Computed values

Crystal, Symmetry, Functional, Result
TiRh2Ag2S6, C2/m, DFT-r2SCAN, Ti NQCC (absolute value) 10.7 MHz; highest zero-field quadrupole resonance frequency of the Ti nuclei 2.26 MHz
RbKGeSe3, P-1, r²SCAN+rVV10, K NQCC (absolute value) 1.22 MHz; highest zero-field quadrupole resonance frequency of the K nuclei 0.638 MHz; Vzz at the Ge nucleus -7.76 ×10²¹ V/m²; EFG asymmetry parameter η at the Ge site 0.86; Ge NQCC (absolute value) 36.8 MHz; highest zero-field quadrupole resonance frequency of the Ge nuclei 5.74 MHz
Ga2CuPd2Mg, P-3m1, DFT-r2SCAN, Pd NQCC (absolute value) 21.1 MHz; highest zero-field quadrupole resonance frequency of the Pd nuclei 6.34 MHz; Vzz at the Cu nucleus 0.47 ×10²¹ V/m²; EFG asymmetry parameter η at the Cu site 0.00; Cu NQCC (absolute value) 2.50 MHz; highest zero-field quadrupole resonance frequency of the Cu nuclei 1.25 MHz
C30H16CuN6O2, P-1, r²SCAN+rVV10, O NQCC (absolute value) 7.14 MHz; highest zero-field quadrupole resonance frequency of the O nuclei 2.09 MHz
Ga3IrSc3Ge2, P-62m, DFT-r2SCAN, Ga NQCC (absolute value) 38.7 MHz; highest zero-field quadrupole resonance frequency of the Ga nuclei 19.9 MHz; Vzz at the Ge nucleus -8.13 ×10²¹ V/m²; EFG asymmetry parameter η at the Ge site 0.00; Ge NQCC (absolute value) 38.5 MHz; highest zero-field quadrupole resonance frequency of the Ge nuclei 6.42 MHz
Sn4Cu2TiZr, P4mm, DFT-r2SCAN, Ti NQCC (absolute value) 11.1 MHz; highest zero-field quadrupole resonance frequency of the Ti nuclei 2.38 MHz; Vzz at the Cu nucleus 0.27 ×10²¹ V/m²; EFG asymmetry parameter η at the Cu site 0.14; Cu NQCC (absolute value) 1.46 MHz; highest zero-field quadrupole resonance frequency of the Cu nuclei 0.731 MHz
Ni6ZnGe, P-6m2, DFT-r2SCAN, Ge NQCC (absolute value) 7.84 MHz; highest zero-field quadrupole resonance frequency of the Ge nuclei 1.29 MHz
MoVLiO4Cl, P2_1/m, r²SCAN+U, V NQCC (absolute value) 7.13 MHz; highest zero-field quadrupole resonance frequency of the V nuclei 1.53 MHz; Vzz at the Mo nucleus 2.34 ×10²¹ V/m²; EFG asymmetry parameter η at the Mo site 0.26; Mo NQCC (absolute value) 1.24 MHz; highest zero-field quadrupole resonance frequency of the Mo nuclei 0.368 MHz
AlPd14V, P4/mmm, DFT-r2SCAN, Al NQCC (absolute value) 1.35 MHz; highest zero-field quadrupole resonance frequency of the Al nuclei 0.405 MHz
InLaNa2Cl6, R3, r²SCAN+rVV10, In NQCC (absolute value) 47.5 MHz; highest zero-field quadrupole resonance frequency of the In nuclei 7.91 MHz
Pd5NiSc2, Pbam, DFT-r2SCAN, Ni NQCC (absolute value) 18.3 MHz; highest zero-field quadrupole resonance frequency of the Ni nuclei 9.36 MHz
BiZrMg6, Amm2, DFT-r2SCAN, Bi NQCC (absolute value) 179 MHz; highest zero-field quadrupole resonance frequency of the Bi nuclei 29.7 MHz